Computed values

formula & space group & system & functional & remark & result \\
\hline
SbOF3 & P-1 & electrons & r²SCAN+SOC & - & S at carrier concentration 1e+18 cm⁻³ and T = 600 K -542 μV/K; S at carrier concentration 1e+19 cm⁻³ and T = 600 K -345 μV/K; S at carrier concentration 1e+20 cm⁻³ and T = 600 K -162 μV/K; S at carrier concentration 1e+21 cm⁻³ and T = 600 K -45 μV/K \\
MgSe2O5 & Pbcn & holes & r²SCAN+SOC & - & S at carrier concentration 1e+18 cm⁻³ and T = 600 K 656 μV/K; S at carrier concentration 1e+19 cm⁻³ and T = 600 K 458 μV/K; S at carrier concentration 1e+20 cm⁻³ and T = 600 K 264 μV/K; S at carrier concentration 1e+21 cm⁻³ and T = 600 K 96 μV/K \\
La$_4$NiO$_8$ & Cmmm & - & r²SCAN+U+SOC & The undoped crystal's own electrons and holes change the coefficient by 10 μV/K or more up to 10¹⁹ per cm³ at 900 K, and the second set's often at heavier doping and lower temperature too. Those values hang on the gap, and on giving electrons and holes the same relaxation time. HSE06 gives these bands a gap of 2.18 eV & Seebeck tensor component S$_{aa}$ at 600 K without doping 187 μV/K; Seebeck tensor component S$_{aa}$ at 900 K without doping 230 μV/K; thermopower S (undoped, b direction, 600 K) -599 μV/K; thermopower S (undoped, b direction, 900 K) -419 μV/K; Seebeck tensor component S$_{cc}$ at 600 K without doping 518 μV/K; Seebeck tensor component S$_{cc}$ at 900 K without doping 361 μV/K \\
MgZn3O4 & Cm & - & r2SCAN & - & phonon cut-off frequency ν$_{max}$ 632 cm⁻¹; highest LO phonon frequency at Γ 632 cm⁻¹; average phonon wavenumber 340 cm⁻¹; Debye temperature from the mean lattice vibrational frequency 652 K; maximum phonon gap 0 cm⁻¹; zero-point energy 63.2 meV atom⁻¹ \\
strontium arsenide (Sr$_3$As$_2$) & P$\bar{3}$m1 & at a temperature of 300 K & r²SCAN+rVV10 & - & cutoff frequency for 50% of the phonon heat transport 44 cm⁻¹; cutoff frequency for 90% of the phonon heat transport 120 cm⁻¹ \\
BiCu$_3$S$_4$ & Pmn2$_1$ & - & r2SCAN & - & ΔH$_f$ -0.29 eV/atom \\
Ba$_6$TeSe$_2$S$_3$ & C2/m & - & r²SCAN+SOC & - & largest principal value of the undoped σ/τ tensor at 900 K 5.6e-05 ×10¹⁸ per Ω m s; undoped electrical conductivity over relaxation time along the second principal axis at 900 K 4.3e-05 ×10¹⁸ per Ω m s; intrinsic conductivity per relaxation time σ/τ at 900 K along the least conductive axis 3.4e-05 ×10¹⁸ per Ω m s \\
GeNb2O6 & Cc & holes & r²SCAN+SOC & - & S at carrier concentration 1e+18 cm⁻³ and T = 600 K 702 μV/K; S at carrier concentration 1e+19 cm⁻³ and T = 600 K 504 μV/K; S at carrier concentration 1e+20 cm⁻³ and T = 600 K 307 μV/K; S at carrier concentration 1e+21 cm⁻³ and T = 600 K 121 μV/K \\